Computed values

A sheet of GeBi2Te4 (R3m) (1 layer) was studied in rev-vdW-DF2 (remark: doubtful), where its ionization energy equals 5.42 eV. The (11-20) surface of indium scandium oxide (InScO3) (P3m1) (10.1 Å film) was studied in DFT-HSE06, where its ionization energy equals 5.26 eV.